Calculated properties

crystal	system	functional	remark	proportion of the band due to the named motion [%]
bare α-quartz SiO2(0001), closed by siloxane bridges	band of the torsion of CH3 bonded to N (one mode per cell) at the reacting site after the step Hf(NEtMe)4 → Hf(NEtMe)3* + NEtMe*, 1.4 nm² cell	r2SCAN+rVV10	the product may have lower forms; less sure, as it couples to atoms that were held	74